According to r2SCAN ΔSCF, Al on Si's site next to S on O's site in α-quartz SiO2 [P3221] (charge +3, atom: S with 2 O at 1.60 to 1.78 Å, part of the defect) (remark: such values missed their lab check, which had only other elements) has an initial-state part of the S 2p shift (relative to S on O's site at charge 0) of 6.69 eV.
According to r2SCAN+rVV10, a free-standing (101) film of 6 cation layers cut from anatase (I41/amd) TiO2 (2×1 cell, bare, doped with 2 Ga for Ti and 1 O vacancy per 39 Å² cell, dopants in the second cation layer) (remark: not checked against measurements) has a mean effective coordination number of Ga of 4.95, a mean bond length of Ga of 1.909 Å, a mean Bader charge of Ga of 1.98 e, a shortest distance from Ga to Ga of 2.85 Å, a shortest distance from Ga to O vacancy of 2.08 Å and a mean change in the bond vectors far from the dopants of 0.01 Å.
According to DFT-HSE06, Cl(O)-F(O) in α-Al2O3 [R-3c] (charge -1, spin 1/2, about C1 symmetry, nucleus: Cl with 4 Al at 2.20 to 2.43 Å and 1 F at 2.37 Å, part of the defect, 2.43 Å from the atom with the most spin) (remark: this charge is never the stable one; the isotropic part lacks core polarization; in a test radical the isotropic part was over 25% off the all-electron value) has an isotropic ³⁵Cl hyperfine coupling a of 20.0 MHz and an axial ³⁵Cl hyperfine coupling b (A∥ = a + 2b) of 1.47 MHz.
At the harmonic transition-state theory on RPBE//rev-vdW-DF2 level, CNH* → CN* + H* on the Al-terminated Ni2Al3(10-11) surface shows a log10 of the forward rate constant in s⁻¹ (200 °C) of -1.2, a log10 of the forward rate constant in s⁻¹ (300 °C) of 1.4, a log10 of the forward rate constant in s⁻¹ (400 °C) of 3.2 and a log10 of the backward rate constant in s⁻¹ (300 °C, per site at unit coverages) of -0.9.
At the transition-state theory with Eckart tunneling on ωB97M-V//ωB97X-D3(BJ) level, the protonolysis reaction IrF6(g) + CH3CH2OH(g) → Ir(CH3CH2O)F5(g) + HF(g) (remark: this method missed its lab check on rates; strong spin-orbit coupling is left out) shows a log10 of the reaction probability per collision (100 °C, high-pressure limit) of -13.0, a log10 of the reaction probability per collision (200 °C, high-pressure limit) of -11.0, a log10 of the reaction probability per collision (300 °C, high-pressure limit) of -9.6 and a log10 of the reaction probability per collision (400 °C, high-pressure limit) of -8.6.
According to ωB97M-V//ωB97X-D3(BJ), the protonolysis reaction MoCl4(g) + CH3CH2OH(g) → Mo(CH3CH2O)Cl3(g) + HCl(g) has a Eckart tunneling factor at the highest transition state (100 °C) of 1, a Eckart tunneling factor at the highest transition state (200 °C) of 1, a Eckart tunneling factor at the highest transition state (300 °C) of 1 and a Eckart tunneling factor at the highest transition state (400 °C) of 1.
According to DFT-r2SCAN, an O atom (bonded to 2 In and 1 Zn; to 2 In and 2 Zn without the defect; 3.13 Å from the defect) at an O vacancy holding one H (charge +1; as H on metal; the missing O was bonded to 3 In; nearest metals In at 1.7 Å, In at 2.0 Å, In at 3.3 Å, Zn at 3.5 Å and In at 3.6 Å) in amorphous In-Zn mixed oxide with a molar In-to-Zn ratio of 2:1 (remark: not checked against measurements; a learned potential made the glass; includes a lasting rearrangement of the glass; without the cell's charged background, about 0.2 eV higher per unit of positive charge; with the core hole its sign may differ) has an initial-state O 1s binding-energy shift (relative to its element's mean in the defect-free film) of -0.29 eV and an initial-state O 1s binding-energy shift (relative to the same atom without the defect) of -0.16 eV.
According to r2SCAN+rVV10, a surface Hf atom (bonded to 6 O, and to N of the adsorbate; 1.0 Å below the adsorbate-free surface's top heavy atom) beside intact adsorbed HfCp(NMe2)3 on hydroxylated monoclinic HfO2(001), with 7.6 bridging OH per nm² (coverage 0.95 per nm²) (remark: partly dissociated, with a bond stretched by over 18%; at best metastable, as a reacted form is lower) has a shortest bond length Hf-O of 2.02 Å, a longest bond length Hf-O of 2.29 Å and a bond length Hf-N (to the adsorbate) of 2.34 Å.
According to DFT-r2SCAN, La(Hf)-La(Zr) in ordered Hf0.5Zr0.5O2 [Pc] (atomically ordered alloy, global-minimum geometry for each charge state q) (remark: the pair may not be bound; not checked against measurements) has a relaxation volume (charge -2, Fermi level at the valence band top) of 29.6 Å³, a relaxation volume (charge -2, Fermi level at the conduction band bottom) of 25.4 Å³, a slope of the formation energy with tensile biaxial strain in the (001) plane (charge -2, Fermi level at the valence band top) of -484 meV/% and a slope of the formation energy with tensile strain under uniaxial stress along [100] (charge -2, Fermi level at the valence band top) of -107 meV/%.
At the DFT-r2SCAN level, NbC [Fm-3m] (in tension along [100], other stresses relaxed) (remark: past the first instability in r2SCAN) shows a volume change (at 7.5% tensile strain) of 5.2 %, a volume change (at 10% tensile strain) of 7.0 %, a volume change (at 12.5% tensile strain) of 8.8 %, a volume change (at 15% tensile strain) of 10.6 %, a volume change (at 17.5% tensile strain) of 12.4 % and a volume change (at 20% tensile strain) of 14.3 %.
At the rev-vdW-DF2 level, the reaction 21/2 ZrSi2(s) + ZrCp2Cl2(g) → 11 ZrSi(s) + 10 SiC(s) + 1/2 ZrCl4(g) + 5 H2(g) (remark: this method missed its lab check, putting depositions too far uphill) shows an electronic reaction energy of -4.36 eV, a reaction free energy with each gas at 1 bar (200 °C) of -7.23 eV, a reaction free energy with each gas at 1 bar (300 °C) of -7.60 eV and a reaction free energy with each gas at 1 bar (400 °C) of -7.96 eV.
At the r2SCAN+rVV10 + transition-state theory with a kT/h prefactor level, a Si dangling bond (backed by two O and one Si) near the interface of SiO2 on Si(111) (1.4 Å into the amorphous SiO2 from interface 1, total charge 0, reaction: Si-H + HF → Si-F + H2) (remark: one path at one site in one model; the products have a lower arrangement; not checked against measurements) shows a log10 of the zero-point-corrected reverse rate per second (at 125 °C) of -11.9 and a log10 of the zero-point-corrected reverse rate per second (at 400 °C) of -1.5.